Simulation summary

## Pb2CaSbBr2Cl (P4/mmm)
LDA results
density of states within about 0.2 eV of the Fermi level: 0.195 states/eV per atom